Computed values

4H polytype SiC(11$\bar{2}$0), adsorbed Cl coverage 1.9 nm⁻² on the initially clean surface, surface area of 1.07 nm² per cell / r2SCAN+rVV10 (remark: from a provisional projection) / initial-state average ICOHP of the back bonds to C left unbroken, for surface Si that gains 1 added Cl neighbors -8.46 eV / ⟨ICOHP⟩ of intact Si–C backbonds, after modification, surface Si with 1 added Cl -7.44 eV